DFT results

We ran PBEsol on r²SCAN geometries on Pd dissolved in MoP (molybdenum monophosphide) (P-6m2) (Δμ$_{i}$ ≤ 0 and vacancy E$_{f}$ ≥ 0 as the only bounds on the rich limits, no limits from other compounds) (remark: the same calculation in r2SCAN missed its lab check; this route is in doubt) and found that its equilibrium activation energy of diffusion by Mo vacancies, from its most stable site (Mo-rich) is 6.29 eV and its equilibrium activation energy of diffusion by Mo vacancies, from its most stable site (P-rich) is 4.75 eV.